Crystal	Symmetry	Case	Method	Remark	Static dielectric constant	measured
BrF₄Li	I-4, tetragonal	-	r²SCAN+D3(BJ)-ATM	-	5.0	-
O₄RhScZn	Imma, orthorhombic	(100) biaxial strain, ε = +1.5%	r2SCAN	doubtful	13.6	-
indium niobate (InNbO₄)	Pnc2, orthorhombic	(001) biaxial strain, ε = -2.4%	r2SCAN	-	17.8	-
BiHgOSe	C2, monoclinic	constrained to the HgBiOS lattice	PBEsol	-	43.3	-
Sc2GaAl2N5	R3m	-	r²SCAN+D3(BJ)	-	34.0	-
Cl₃CsPd	C2/m, monoclinic	-	PBEsol	-	6.0	-
SiN2	Pa-3	-	LDA	-	10.8	-
LiTiRhPb	F-43m	-	PBEsol	-	36.0	-
B1 calcium oxide	-	-	LDA	-	14.9	static permittivity = 12 (NaCl type)
CaHP	Pnma, orthorhombic	-	r²SCAN+D4	doubtful	13.0	-
CsRbK2Au2Sb2	Pm	-1% biaxial strain in the (001) plane	r2SCAN	doubtful	11.9	-
Cs2SrSn2Se2S2	C2/m	-	r2SCAN	-	11.1	-
Sr4Br3Cl5	Pm	-	PBEsol	-	6.3	-
Ba2LaNbO6	R-3	+1.6% biaxial strain in the (0001) plane	PBEsol	-	58.8	unstrained BaLa0.5Nb0.5O3 (alloy): static permittivity = 45 (ceramic, microwave frequency)
BeTe₄Zn₃	I-42m, tetragonal	(001) biaxial strain, ε = -1%	r2SCAN	-	9.9	-
BeCd₂S₄Zn	R3m, rhombohedral	+2.4% axial strain along [11-20] at fixed cross-section	r2SCAN	-	10.1	-
ordered Rb₀.₈K₀.₂H	R-3m, rhombohedral	(0001) biaxial strain, ε = -3%	r2SCAN	-	7.0	-
YAl3O6	R3	+0.75% uniaxial strain along [0001]	PBEsol	-	14.0	-
O₇Sb₂Sc₂Sr	R32, rhombohedral	-	r2SCAN	-	8.2	-
Li2BaSe2	I4/mmm	-	PBEsol	-	17.3	-
FrScTe₂	P6₃/mmc, hexagonal	-	r2SCAN	-	14.4	-
AuLaOS₂	P2₁, monoclinic	-	PBEsol	doubtful	12.7	-
KCaScF6	P-6	-	PBEsol	-	13.5	-
Cl₆CsHfRb	F-43m, cubic	-	r2SCAN	-	6.9	-
CdMg₂Se₂Te₂Zn	Pmm2, orthorhombic	-	r2SCAN	-	8.8	-
Lu₂O₆TiZn	R-3, rhombohedral	constrained to the La₂ZnTiO₆ lattice	r²SCAN+D3(BJ)-ATM	-	41.1	-
GaPt₂SbZr₂	I-42d, tetragonal	uniaxial strain ε = +2.4% along [110]	r2SCAN	doubtful	20.6	-
B₇NP₆	R3, rhombohedral	constrained to the B₇NAs₆ lattice	r2SCAN	-	9.4	-
SrAg2S2	P-3m1	-	PBEsol	doubtful	15.1	-
CaO₆PdSb₂	R3, rhombohedral	constrained to the CaPdBi₂O₆ lattice	PBEsol	doubtful	19.5	-
ordered Cs₀.₅Rb₀.₅Te	Pmc2₁, orthorhombic	-	r2SCAN	-	8.4	-
LiTaTe₂	P6₃/mmc, hexagonal	-	PBEsol	doubtful	19.2	-